{"formula": "Ba1 Bi1 Li1 Te1", "sg": "I4/mmm", "xc": "r2SCAN+rVV10", "volume per atom [Å3/atom]": 32}
{"formula": "Ag1 Cl3 Ge1", "sg": "R-3", "xc": "PBE", "magnetic moment [μB per atom]": 0.0}
{"formula": "Cs1 K1 Pd1 Se2", "sg": "Pmmn", "xc": "HSE06", "calculated energy band gap [eV]": 1.8}
{"formula": "PbCl2-type europium(II) chloride", "xc": "r2SCAN+rVV10", "magnetic moment [μB per atom]": 2.3}
{"formula": "Ge1 Li2 Pd1", "sg": "F-43m", "case": "wavelength: 633, thickness: 10", "xc": "PBEsol", "difference in reflectivity between polarization directions at a wavelength of 633 nm [points]": 0}
{"formula": "Ga2 In1 Lu1 O6", "sg": "Pna21", "xc": "r2SCAN", "highest hole effective mass in any crystal direction [m₀]": 43.39, "energy separation to the next band at the valence band maximum [eV]": 0.00, "smallest vertical gap to the next band up among states near the conduction band edge [eV]": 1.76, "minimum energy spacing between the highest and second-highest valence bands near the band edge [eV]": 0.00, "energy separation between the CBM and the opposite-spin conduction band edge [eV]": 0.00, "energy separation between the VBM and the opposite-spin valence band edge [eV]": 0.00}
{"formula": "S5 Sc4 Tb1", "sg": "P63/mmc", "xc": "r2SCAN", "r2SCAN superconducting coherence length in the clean limit [nm]": 1298, "r2SCAN London penetration depth λL in the clean limit [nm]": 64, "electron–phonon coupling constant times mean square phonon energy in r2SCAN [meV²]": 233, "ω_log (r2SCAN) [meV]": 20.7}
{"formula": "BaFeCoAs2", "sg": "I-4m2", "xc": "r2SCAN", "magnetic moment [μB per atom]": 0.0}
{"formula": "F6 Hf1 Hg3 Se2", "sg": "P-3m1", "xc": "r2SCAN+D4", "calculated direct band gap [eV]": 3.30}
{"formula": "3R-silver aluminate", "xc": "r2SCAN", "magnetic moment [μB per atom]": 0.0}
{"formula": "B1 Cs1 N2 Na2", "sg": "I4/mmm", "xc": "r2SCAN", "magnetic moment [μB per atom]": 0.0}
{"formula": "Ba2 Li1 Np1 O6", "sg": "I4/m", "xc": "r2SCAN", "calculated direct band gap [eV]": 1.22}
{"formula": "Zn6Ge3Se5S7", "sg": "P2221", "xc": "HSE06", "calculated direct band gap [eV]": 2.50}
{"formula": "Ca1 N3 W1", "sg": "P1", "xc": "r2SCAN", "density [g/cm³]": 6.54, "E_hull (compound itself excluded from the hull) [meV/atom]": 88, "atomization energy per atom [eV atom⁻¹]": 5.70}
{"formula": "Na2 Se2 Zn1", "sg": "Ibam", "xc": "r2SCAN+rVV10", "density [g/cm³]": 3.87, "atomization energy per atom [eV atom⁻¹]": 2.97}
{"formula": "delafossite copper scandium oxide", "sg": "R-3m", "xc": "Pollmann-Büttner model on r2SCAN+rVV10, with the ions' screening", "direct excitonic binding energy corrected for screening by lattice polarization [eV]": 0.0930, "direct exciton radius aX (lattice polarisation included) [Å]": 6.7}